Computed values

YZrP2 [R-3m], (10-10) surface, 7.7 Å film
functional: r²SCAN+D3(BJ)
density of states within about 0.2 eV of the Fermi level: 0.631 states/eV per atom